Computed values

crystal & space group & functional & shear modulus μ [GPa] & elastic modulus [GPa] \\
\hline
Lu$_6$Y$_6$Ni$_2$CuGa$_3$Ge$_6$ & P2$_1$/m & r2SCAN & 50 & 124 \\
SrAl$_{12}$Sb$_6$Se$_{10}$ & I-43m & r2SCAN+rVV10 & 23 & 60 \\
LaAsN2 & P21/c & r2SCAN & 42 & 110 \\
ordered Na$_{0.5}$Li$_{0.5}$CdAlF$_6$ & P312 & r2SCAN+rVV10 & 32 & 86 \\